- Ag2PbGeTe4 (Ama2): DFT-PBEsol average volume per atom 29.8 Å^3/atom